Formula	Space group	Method	Remark	Result
ordered Cd0.5Zn0.5Se0.75Te0.25	Pm, #6	DFT (PBEsol)	without LO-TO splitting	maximum zone-center phonon frequency (no LO-TO splitting) 209 cm⁻¹
Pb2BiNbO6	P4/mmm	PBEsol+U	-	theoretical band gap 0.00 eV
Ti2SiGeO8	I-4m2	HSE06 hybrid DFT	-	theoretical band gap 4.42 eV
BeCdSe2	I-42d	mBJ	-	theoretical minimum direct band gap 2.957 eV